Compound	Symmetry	observed	Theory	Result
KSeO2F	P21/m	-	BSE on r2SCAN	linear dichroism of the O K edge 4.66 Mb; depth of the O K edge's first peak under the conduction band by the Bethe-Salpeter equation 3.6 eV
tetragonal Ga2Ca3N4	I41/acd	Ga2Ca3N4 (α, C2/c): density 4.211 g/cm³ (monoclinic, X-ray density)	hybrid DFT (HSE06)	calculated least direct gap 2.79 eV; calculated band gap with spin-orbit coupling 2.79 eV; density 4.23 g/cm³; energy above competing phases 14 meV/atom
orthorhombic Zr3HfN2	Amm2	-	DFT (r2SCAN)	energy of formation -1.4 eV per atom
rhombohedral MnTb7I12	R-3	-	DFT (r2SCAN)	energy of formation -1.4 eV per atom
orthorhombic BeCdSe2	Pna21	-	derived from AMSET without the carriers' screening of phonons (r2SCAN's bands fitted to HSE06's, with spin-orbit coupling), and from the phonons' Boltzmann equation (r2SCAN+rVV10)	peak figure of merit with holes at 300 K for the calculated lattice 0.0185
rhombohedral CaBa2C6O6N6	R-3	-	DFT (r2SCAN)	bulk modulus 59 GPa
tetragonal SnAlAgSe4	I-4	-	AMSET without the carriers' screening of phonons (r2SCAN's bands fitted to HSE06's, with spin-orbit coupling)	share of polar phonons in the pure crystal's scattering of holes at 600 K 91 %; ratio of the best axis's peak power factor with holes at 600 K by AMSET to the worst axis's at that doping 1.0; peak power factor with holes at 600 K by AMSET along the best axis 7.6 μW/(cm K²); conductivity with 10¹⁹ holes per cm³ at 600 K by AMSET 6 S/cm; mobility with 10¹⁹ holes per cm³ at 600 K by AMSET 4 cm²/(V s)
tetragonal Ca2Sr2Sb2O	I4/mmm	-	r2SCAN+rVV10	energy of formation -1.9 eV per atom